First-principles data

[LDA] rubidium tellurate (No. 121): B_0 = 19 GPa